Simulation summary

Within DD-RSH-CAM, an Ag-for-Y substitution (Ag(Y)) in orthorhombic YF₃ (Pnma) (remark: this charge state isn't settled) is found to have a shortest Ag–F bond length, q = +3 of 1.85 angstrom, a displacement of Ag from the lattice site in charge state +3 of 0.61 angstrom, a shortest Ag–F bond length, q = +2 of 1.88 angstrom, a displacement of Ag from the lattice site in charge state +2 of 0.57 angstrom, a shortest Ag–F bond length, q = 0 of 2.00 angstrom and a displacement of Ag from the lattice site in charge state 0 of 0.41 angstrom.